{"compound": "Ge3As2Se3", "space_group": "C2", "method": "r2SCAN+rVV10", "ΔHf [eV/atom]": -0.17}
{"compound": "rhombohedral C69N4", "space_group": "R3", "method": "hybrid DFT (HSE06)", "calculated band-gap energy [eV]": 0.62}
{"compound": "Na2MnNb2O5", "space_group": "R3m", "method": "r2SCAN+U", "mean atomic volume [Å3/atom]": 11.2}
{"compound": "tetragonal VAl2O4", "space_group": "P4122", "system": "(110) face", "method": "r2SCAN+U", "γ_surf [J m⁻²]": 1.71}
{"compound": "Ba4Ni2ScRuO12", "space_group": "R3m", "method": "r2SCAN+U", "shear modulus [GPa]": 59, "elastic modulus [GPa]": 152}
{"compound": "rhombohedral CoMn3Hf2", "space_group": "R-3m", "method": "DFT (r2SCAN)", "mean atomic volume [Å3/atom]": 15.3}
{"compound": "triclinic In2Ge2Te5", "space_group": "P1", "method": "r2SCAN+rVV10", "calculated band-gap energy [eV]": 0.09}
{"compound": "tetragonal Cu2Ti4Ba", "space_group": "P4/mmm", "method": "DFT (r2SCAN)", "D_calc [g/cm3]": 4.89, "E_compound − E_competing phases [meV per atom]": 33, "cohesive energy Ec [eV/atom]": 4.15, "Fermi-level density of states [per eV per atom]": 0.54}
{"compound": "Mg5Be7As8", "space_group": "P-42m", "method": "r2SCAN+rVV10", "shear modulus [GPa]": 30, "elastic modulus [GPa]": 79}
{"compound": "triclinic SnCuOF7", "space_group": "P-1", "method": "r2SCAN+rVV10", "remark": "the magnetic order is undecided", "total magnetic moment per atom [μ_B/atom]": 0.15}
{"compound": "hexagonal ZnHg2O3", "space_group": "P63/mmc", "method": "r2SCAN+rVV10", "total magnetic moment per atom [μ_B/atom]": 0.00}
{"compound": "trigonal Ni6NdCa", "space_group": "P3m1", "method": "DFT (r2SCAN)", "D_calc [g/cm3]": 7.70, "E_compound − E_competing phases [meV per atom]": 7, "Fermi-level density of states [per eV per atom]": 0.73}
{"compound": "rhombohedral Th3SiPON", "space_group": "R3m", "method": "DFT (r2SCAN)", "total magnetic moment per atom [μ_B/atom]": 0.00}
{"compound": "monoclinic Al2ZnB2ON4", "space_group": "P21", "method": "DFT (r2SCAN)", "mean atomic volume [Å3/atom]": 9.8}
{"compound": "triclinic ScAg2Cl7", "space_group": "P-1", "method": "r2SCAN+rVV10", "mean atomic volume [Å3/atom]": 24.5}
{"compound": "monoclinic InBaLiP2", "space_group": "P21/c", "method": "HSEsol", "mean atomic volume [Å3/atom]": 24.3}